According to GGA-PBE, LaYAl2O6 in Pm has a mean distance from the Al site to its first shell of neighbours of 2.057 Å.
According to GGA-PBEsol, ScAl3O6 in Cm has a mean distance from the Al site to its first shell of neighbours of 1.858 Å.
At the GGA-PBE level, ScAlO3 in Cm shows a mean distance from the Al site to its first shell of neighbours of 1.914 Å.
At the GGA-PBE level, InAl3O6 in Cm shows a mean distance from the Al site to its first shell of neighbours of 1.933 Å.
At the GGA-PBEsol level, Al4GeO8 in C2/m shows a mean distance from the Al site to its first shell of neighbours of 1.863 Å.
At the GGA-PBEsol level, Al5N2Sb2As in C2 shows a mean distance from the Al site to its first shell of neighbours of 1.955 Å.